First-principles data

When a P–Y defect pair (PGe–YGe) in α-quartz germanium(IV) oxide in No. 152 (charge +1, spin 1/2, about C1 symmetry, nucleus: Ge with 4 O at 1.74 Å, 3.68 Å from the atom with the most spin) is calculated with DD-PBE0 on HSE06 geometries (remark: a lower, rearranged state exists), the e²qQ/h of ⁷³Ge is 11.9 MHz and the site spin magnetisation (Voronoi-cell integration) is 0.000 electrons.

When a Ge–Zn defect pair (GeAl–ZnAl) in alpha-aluminum(III) oxide in No. 167 (charge +1, spin 1/2, about C1 symmetry, nucleus: Ge with 6 O at 1.81 to 1.96 Å, part of the defect, 3.22 Å from the atom with the most spin) is calculated with PBEsol on HSE06 geometries, the e²qQ/h of ⁷³Ge is 13.3 MHz and the site spin magnetisation (Voronoi-cell integration) is 0.000 electrons.